DFT results

1. clean (111) surface of rhodium, surface Rh atom (bonded to 9 Rh, and to Si of the adsorbate; 0.1 Å above the adsorbate-free surface's top heavy atom; one of 3 alike) beside reacted SiI4 (split into ISi (on Rh) and 3 × I (on Rh)), 1.01 nm⁻² coverage: r²SCAN on r²SCAN+rVV10 geometries (remark: other products may be lower) Bader charge of Rh (ground state) -0.33 e, Bader charge of Rh (with the core hole, counting its charge) -0.37 e